Calculations on HfCl4 adsorbed on a full inhibitor layer of (dimethylamino)trimethylsilane (bound by SiMe3(NMe2) + H* → SiC3H9* + C2H7N; 2.7 per nm²) on a-Al2O3 slab with 7.2 surface OH per nm² (surface cell area 1.11 nm², p = 10 Pa) with transition-state theory on r2SCAN+rVV10 (remark: not checked against measurements; one patch of a glass that a learned potential made; the slab has a lower form; with estimated vibrations) yield a log10(equilibrium coverage) of the molecularly adsorbed species at 250 °C, as a fraction of sites and with reactions neglected of -7.1.

With r2SCAN+rVV10//rev-vdW-DF2, we obtain for the surface reaction CH2CH(ads) → C2H2(ads) + H(ads) on C49-TiSi2(021) with Si termination (lattice parameters a < c < b) (remark: the same calculation in rev-vdW-DF2 missed its lab check) an E_TS − E_IS, with the adsorbed reactant as initial state of 0.78 eV.

Calculations on the aqueous HBr + Zr(OH)3(OZr(OH)3) reaction that gives ZrBr(OH)3 + Zr(OH)4 (solutes in molecular (undissociated) form, 1 M in pure water, implicit solvation only) with r2SCAN-D4/SMD//B3LYP-D4 (remark: checked against only a few measurements) yield a ΔG of reaction (25 °C) of -36.6 kJ/mol.

Calculations on Al(Me-amd)(CH3) adsorbed on Al-terminated θ-CuAl2(001) precovered with 8.2 N per nm² (1.46 nm² cell, Me-amd: N,N'-dimethylacetamidinate) with rev-vdW-DF2 (remark: the surface itself rearranges; the search may have missed a lower arrangement of the layer; may include a further rebuilding of the surface) yield a shortest adsorbate-surface Al-Al bond length of 2.98 Å, a minimum adsorbate–surface N–Al distance of 1.95 Å, a minimum adsorbate–surface C–Al distance of 2.10 Å, a maximum Al–C bond distance in the adsorbate of 2.54 Å, a maximum Al–N bond distance in the adsorbate of 1.99 Å and a maximum C–N bond distance in the adsorbate of 1.54 Å.

With transition-state theory on rev-vdW-DF2//r2SCAN+rVV10, we obtain for HfI4 adsorbed on a full inhibitor layer of aniline (bound by aniline → C6H6N* + ½ H2; 1.9 per nm²), less one molecule per cell, on clean Ru(0001) surface (surface cell area 1.57 nm², p = 10 Pa) (remark: not checked against measurements; with estimated vibrations) a log10(equilibrium coverage) of the molecularly adsorbed species at 250 °C, as a fraction of sites and with reactions neglected of 0.0.

With DFT (r2SCAN), we obtain for chlorine in an interstitial position in Mo3Al in Pm-3n (most favorable position, Cl surrounded by 3 Mo and 2 Al atoms) (remark: rough, from a coarse k-mesh) a relaxation volume ΔV_rel of 20.5 Å³.

With PBEsol ΔSCF on r2SCAN+rVV10 geometries, we obtain for a surface N atom (bonded to 3 H and Si; donating an H bond to N, donating an H bond to O; level with the adsorbate-free surface's top heavy atom) beside reacted hexafluoroacetylacetone (enol) (split into C5HF6O2 (with no bond to the surface) and H (on N)) on β-Si3N4(0001) with 6.0 NH2 and 6.0 NH per nm² (coverage 0.67 per nm²) (remark: its lab check passed, but had no case like this; other products may be lower) a N 1s core-level binding energy (CLBE, from the surface's pre-adsorption vacuum level, aligned to one measured peak) of 404.01 eV and an E_B(N 1s) − E_B(substrate N 1s) of 3.46 eV.

Calculations on the extrinsic stacking fault (ESF) on (111) in Cu (copper) in Fm-3m with RPBE on r2SCAN geometries (remark: not checked against measurements) yield a planar fault energy of 42.0 mJ/m².

Calculations on the Σ3 (441)/(225) asymmetric tilt grain boundary about [1-10] in NiAl (CsCl structure) with RPBE (remark: not checked against measurements; a lower structure may exist; the cut leaves faces that lie above the crystal's plain ones) yield an ideal work of separation of 3.00 J m⁻².

Calculations on an O atom (neighbours Ga at 1.91 Å (which has 4 O), Ga at 1.96 Å (5 O), Ga at 1.97 Å (3 O), In at 2.47 Å (6 O); 3.25 Å from the defect) at an O vacancy (charge 0; the missing O was bonded to 1 Ga and 3 Zn; nearest metals Ga at 1.5 Å, Zn at 1.5 Å, Zn at 2.6 Å, Zn at 2.7 Å and Ga at 3.6 Å) in InGaZnO4 with an amorphous structure (convolved with a 1 eV broadening function, energies calibrated on the observed peak of ZnO) with r2SCAN with a full core hole (remark: not checked against measurements; a learned potential made the glass) yield an O K-edge XANES peak height (absolute cross section, peak 1 of 3) of 1.08 Mb, a σ_peak (O K-edge, 2nd of 3 peaks) of 0.91 Mb and a peak absorption cross section σ_peak at the oxygen K edge (3rd peak out of 3) of 0.88 Mb.

With a collision-limit estimate on r2SCAN-D4//PBE0-D3(BJ), we obtain for the gas-phase reaction Ti(NMe2)3(OH) → Ti(NMe2)2(OH) + NMe2 (remark: not checked against measurements) a common logarithm of an upper bound on the high-pressure-limit rate constant in s⁻¹ at 200 °C of -15.0, a common logarithm of an upper bound on the high-pressure-limit rate constant in s⁻¹ at 300 °C of -8.9 and a common logarithm of an upper bound on the high-pressure-limit rate constant in s⁻¹ at 400 °C of -4.6.

Calculations on the gas-phase dissociative ionization e⁻ + ScCl3(NHMe2) → ScCl2(NHMe2) + Cl⁺ + 2 e⁻ with ωB97M-V//ωB97X-D3(BJ) (remark: not checked against measurements) yield a 0 K thermochemical threshold energy of 18.31 eV.

With DFT (r2SCAN), we obtain for chromium substituting for silicon in 3C-carborundum (energetically preferred configuration in each charge state) (remark: not checked against measurements) a relaxation volume ΔV_rel of the 0 charge state of 2.9 Å³, a biaxial strain coefficient of the formation energy, (001) plane, tensile strain positive, charge state q = 0 of -55 meV/% and a strain derivative of the defect formation energy under uniaxial tension along [110], charge state 0 of -29 meV/%.

With r2SCAN+rVV10, we obtain for ZrO2:Sr,Mo (6.25 and 6.25 cat%, respectively) in the monoclinic P21/c phase (cell and ions relaxed to zero stress, single Zr28Sr2Mo2O64 SQS cell) an average clamped static dielectric constant of 22.4, an ε_min^S (static, smallest principal value) of 17.9, an intermediate principal value of the clamped static dielectric tensor of 24.1 and a largest principal static ε_r at constant strain of 25.1.

Calculations on an O vacancy in a stack of monoclinic HfO2(001) between Ti3AlC(001) electrodes (2.0 Å from the electrode's outer plane at interface 2, at a site bonded to 1 Al + 2 Hf, 7.5×10¹³ per cm²) with LAK (remark: one site in one model; far spins add noise; not checked against measurements) yield an E_form (E_F = electrode Fermi level, μ referenced to molecular O2) of 5.80 eV, a ΔE_scav for O from this site to an interstitial position in the bulk-like part of the electrode (< 0 favourable) of 1.95 eV, an E_scav(O), this site → pre-existing V_C in the electrode (negative = exothermic) of 0.64 eV and a relocation energy of oxygen from this site to the nearest interface (negative if favorable) of 0.56 eV.

Calculations on interstitial H in amorphous Ga2O3 (180-atom sample no. 7) with HSE06 (relaxed in HSE06) (remark: a learned potential made the glass; not checked against measurements; the RPA puts such levels lower in energy) yield a charge transition level ε(+1/-1) below the CBM using the lowest-energy site of each charge state (-1 state restricted to the hydride) of -0.26 eV and an energy of the conduction band minimum relative to the (+1/-1) transition level, between each charge state's most favourable site of 0.16 eV.

With scalar-relativistic r2SCAN, we obtain for a two-atom system of uncharged B and Ca in free space (lowest-lying state found, unrestricted orbitals) a N_α − N_β at R = 1.4 Å of 1, a N_α − N_β at R = 1.5 Å of 1, a N_α − N_β at R = 1.6 Å of 1, a N_α − N_β at R = 1.8 Å of 3, a N_α − N_β at R = 2 Å of 3 and a N_α − N_β at R = 2.2 Å of 3.

Calculations on gaseous TiCp2Cl (name: chlorobis(cyclopentadienyl)titanium) with ωB97M-V//ωB97X-D3(BJ) (remark: not checked against measurements) yield a vertical IP of 6.93 eV, an adiabatic IE of 6.90 eV, an electron affinity (vertical) of 0.51 eV, an EA_adiab of 0.85 eV and a first VDE of the corresponding monoanion of 0.99 eV.

Calculations on H2 adsorbed on methylated amorphous SiO2 (a model of SiOCH), with 2.8 Si-CH3 and 1.4 OH per nm², carrying the product of O-H* + Ru(EtCp)2 → O-Ru(EtCp)* + EtCpH (1.45 nm² periodic slab model) with transition-state theory on rev-vdW-DF2//r2SCAN+rVV10 (remark: not checked against measurements; one patch of a glass that a learned potential made; the precursor's own reaction is doubtful; the slab may have a lower form) yield a molecular desorption activation energy from the local Arrhenius slope at 250 °C of 0.33 eV, a log10(k_des/s⁻¹) for molecular desorption at 150 °C of 11.3, a log10(k_des/s⁻¹) for molecular desorption at 250 °C of 12.1, a log10(k_des/s⁻¹) for molecular desorption at 350 °C of 12.6 and a log10(k_des/s⁻¹) for molecular desorption at 450 °C of 12.9.

Calculations on one N atom on free-standing pristine graphene with RPBE-D3(0) on r2SCAN+rVV10 geometries (remark: r2SCAN+rVV10 missed the one such barrier measured; bonds of the sheet break open; the atom probably desorbs more easily than it passes; partly strain, at r2SCAN+rVV10's lattice constant) yield an energy barrier from its landing spot through the sheet to the opposite side of 4.21 eV.

Calculations on the band of the scissor of SiH2 bonded to C and Si (one mode per cell) at the reacting site after the step SiH3CH3(g) → SiH2CH3* + H* (at an adatom and the nearest rest atom (bare Si and bare Si)) on clean Si(111)-2×2 with adatoms (slab model with a cell area of 1.5 nm²) with rev-vdW-DF2 (remark: the product may have lower forms) yield a harm. freq. of 899 cm-1.

Calculations on Al0.75Sc0.25N:Ca,Hf (2.08 and 2.08 cat%, respectively), layered hexagonal structure with the layers fixed flat (cell and ions relaxed to zero stress, single Al34Sc12HfCaN48 SQS cell) with DFT (r2SCAN) (remark: not checked against measurements) yield an energy above the wurtzite phase of 122.5 meV per formula unit.

Calculations on the reaction O-H* + Hf(NMe2)4 → O-Hf(NMe2)3* + HNMe2 (Hf(NMe2)4 = tetrakis(dimethylamido)hafnium) at a full inhibitor layer of (diethylamino)trimethylsilane (bound by SiMe3(NEt2) + H* → SiC3H9* + C4H11N; 2.5 per nm²) on amorphous HfO2 with 6.7 OH per nm² (1.19 nm² cell, gas at 10 Pa) with transition-state theory on rev-vdW-DF2//r2SCAN+rVV10 (remark: not checked against measurements; one patch of a glass that a learned potential made; the top may be a constrained point on the way into the layer; with estimated vibrations) yield an Arrhenius activation energy E_a with the adsorbed state as initial state, T = 250 °C of 1.53 eV, a decadic logarithm of the rate coefficient in s⁻¹ for reaction out of the adsorbed state at 250 °C of -4.9 and a log10 of the reactive sticking coefficient at 250 °C of -18.1.

Calculations on interstitial H (charge +1; 1.7 Å into the amorphous Si4O5N2 from the interface; nearest its centre are H at 0.0 Å, N at 1.0 Å and O at 2.0 Å) in a stack of Si4O5N2 on (001) silicon with PBEsol on HSE06 geometries (remark: atoms' shifts narrowly missed their lab check; one small model of the interface) yield a defect-induced initial-state N 1s core-level shift for one atom 1.0 Å from the defect center of 2.52 eV, a defect-induced initial-state O 1s core-level shift for one atom 2.0 Å from the defect center of 0.76 eV, a defect-induced Si 2p XPS binding energy shift in the initial-state approximation, averaged over 3 atoms located 2.3 Å from the center of the defect of 1.12 eV, a defect-induced initial-state O 1s core-level shift for one atom 2.5 Å from the defect center of 0.55 eV, a defect-induced initial-state N 1s core-level shift for one atom 2.6 Å from the defect center of 0.86 eV and a defect-induced initial-state O 1s core-level shift for one atom 2.7 Å from the defect center of 0.79 eV.